First-principles data

formula, system, functional, remark, log10(k_rev/s⁻¹) at 250 °C
bare (110) face of tungsten, "reaction Ta(NMe2)5 → Ta(NMe2)4* + NMe2* (Ta(NMe2)5 = pentakis(dimethylamido)tantalum) at a full inhibitor layer of (dimethylamino)trimethylsilane (bound by SiMe3(NMe2) → SiC5H14N* + ½ H2; 2.0 per nm²), A = 1.48 nm², P = 10 Pa", transition-state theory on rev-vdW-DF2//r2SCAN+rVV10, "not checked against measurements; a product has no bond to the surface, and might desorb; the inhibitors move aside, over an unknown barrier; with estimated vibrations", -3.5